First-principles data

Formula, Space group, Case, Theory, Remark, Result, measured
Al7P3As4, C2, "zinc on the aluminum site (ZnAl) (site 2 of 4), 1 in every 14 substituted", DFT (LDA), doubtful: it includes the strain energy of another functional's geometry, substitution energy 1.5 eV, -
GaBS2, P-6m2, -, rev-vdW-DF2, -, calculated widest gap near the Fermi level 1.464 eV; calculated gap between filled and empty levels 1.464 eV, -
Pd, Fm-3m, "(111) surface, 11.2 Å film", DFT-PBEsol, -, surface energy 1.7 J/m2, "Pd (fcc, Fm-3m): mean surface energy = 2.1 J/m²"
γ-TiAl, P4/mmm, "(110) surface, 12.0 Å film", DFT-PBE, -, density of states within about 0.2 eV of the Fermi level 0.932 states/eV per atom, -
TiWSi4, F222, "(110) surface, 4.0 Å film", optB86b-vdW, -, work function 4.4 eV, -
SiC3, C2, -, DFT (r2SCAN), -, volume 8 Å³/atom, -
In4Ga2P3As3, P1, "neutral indium vacancy defect (VIn) (site 4 of 4), supercell size: 24 atoms", DFT-PBE, "doubtful: the moment doesn't fit the electron count, so bands are partly filled on this k-mesh", net spin moment of the cell 0.525 μB; largest spin moment on one atom 0.114 μB, -
Ba3TiMoO8, R3m, -, DFT-PBEsol, doubtful, hole mass (harmonic mean over directions) 5.334 m_e, -
RbSn2P3O12, R-3, "bismuth on the tin site (BiSn) (site 2 of 2), 1 in every 4 substituted", DFT-PBEsol, -, lattice constant a 8.428 Å; lattice constant c 24.32 Å; mean distance from the doped site to its 6 nearest neighbours 2.240 Å; change in volume per atom 2.511 %, -
NiRu3Al4, Im-3m, -, DFT-PBEsol, doubtful, density of states within about 0.4 eV of the Fermi level 0.531 states/eV per atom, -
Si2GeO6, C2, -, DFT (LDA), -, calculated band gap 4.7 eV, -
α-quartz beryllium fluoride (0001), P3121, 10.4 Å thick layer, DFT-PBE, -, ionization energy 8.9 eV, -
Ti2CuAl, Cmmm, -, revTPSS, -, density of states within about 0.4 eV of the Fermi level 0.952 states/eV per atom, -
Ti3MoN2, Imm2, -, DFT (LDA), -, volume 12 Å³/atom, -
cubic strontium disilicide, -, -, optB88-vdW, -, calculated gap between filled and empty levels 0.000 eV, -
B6C3SeS2, -, sheet, SCAN, doubtful, ionization energy 4.9 eV, -
Ga4Te3S, P3m1, -, PET-OMat-S+D3(BJ) (machine-learned potential), -, elastic constant C44 9.19 GPa, -
face-centered cubic copper (001), -, 10.9 Å thick layer, PBE+D3(BJ), -, density of states within about 0.2 eV of the Fermi level 0.340 states/eV per atom, -
ordered Al0.5In0.25Ga0.25Te0.25Se0.75, Cm, "sheet, number of layers: 4", optB88-vdW, doubtful, ionization energy 5.9 eV, -
In2AlSb3 (100), I-4m2, 6.8 Å thick layer, DFT-PBEsol, -, ionization energy 4.7 eV, -
LiBiCl4, C2/m, "sheet, number of layers: 2", PBE+D3(BJ), -, calculated smallest direct gap 3.104 eV, -
HfPt2Se6, C2/m, -, MACE-MPA-0+D3(BJ) (machine-learned potential), without LO-TO splitting, top optical phonon 218 cm-1, -
B20 manganese monosilicide (001), -, 4.5 Å thick layer, DFT-PBEsol, -, surface energy 2.5 J/m2, -
Sc8CuAg3Al4, Pm-3m, -, DFT (LDA), -, volume 18 Å³/atom, -
Ta2MoCo9 (0001), R-3m, 18.4 Å thick layer, DFT-PBE, -, calculated band gap 0.0 eV, -
AgCdSb, F-43m, "tin on the antimony site (SnSb), 1 in every 8 substituted", DFT-PBEsol, -, density of states within about 0.4 eV of the Fermi level 0.340 states/eV per atom, -
SnC2Si9, Cm, -, DFT (r2SCAN), -, volume 17 Å³/atom, -
TiTaCo6, P4/mmm, -, DFT-PBE, -, density of states within about 0.4 eV of the Fermi level 1.142 states/eV per atom, -
ordered In0.4Al0.6P0.6As0.4 (11-20), R3m, 8.1 Å thick layer, HSEsol, -, calculated smallest direct gap 2.249 eV, -
AlGa3Sb3Bi, Pmm2, -, PET-MAD-S 1.6 (machine-learned potential), -, energy of formation -0.2 eV/atom, -
SnSe2, -, sheet, DFT (LDA), -, electron affinity 5.5 eV, -
tin dioxide, I-42d, -, AM05, doubtful: it relaxed to a cell whose proportions differ from the given one's by over 8%, calculated widest gap near the Fermi level 2.243 eV; calculated gap between filled and empty levels 2.243 eV, SnO2 (phase not stated): band gap = 3.5 eV (before swift heavy ion irradiation)